With MACE-MPA-0 (machine-learned potential), we obtain for In6AlGaP8 (space group Amm2) a lowest ω_opt(Γ) (< 0 if imaginary) of 58.99 cm^-1.